r2SCAN gives MnP-type FeAs (space group Pnma) a μ_0M (r2SCAN) of 0.00 T. r2SCAN gives LaCrTeO6 (space group P312) a μ_0M (r2SCAN) of 0.00 T. r2SCAN predicts that VReCl6 (space group P312) has a μ_0M (r2SCAN) of 0.00 T. r2SCAN predicts that CsRuBr6 (space group R-3m) has a μ_0M (r2SCAN) of 0.00 T.